{"compound": "Ti2GeO6", "space_group": "C2", "method": "PBE0", "remark": "doubtful: it includes the strain energy of another functional's geometry", "ΔH_mix relative to TiO2 (P3221) and GeO2 (P3221) [meV/atom]": 3.291}